[r2SCAN+D3(BJ)] triclinic MgGaAlSe2Te2 [P1, no. 1], selenium-site antimony (site 1 of 2), site fraction 1/10: net spin magnetization integrated over the cell = 1 μ_B, largest on-site spin moment = 0.343 μ_B
[DFT (r2SCAN)] trigonal ordered AlP0.5As0.5 [P3m1, no. 156], aluminum-site tin (site 5 of 8), site fraction 1/32 (remark: doubtful: the moment doesn't fit the electron count, so bands are partly filled on this k-mesh): net spin magnetization integrated over the cell = 0.556 μ_B, largest on-site spin moment = 0.083 μ_B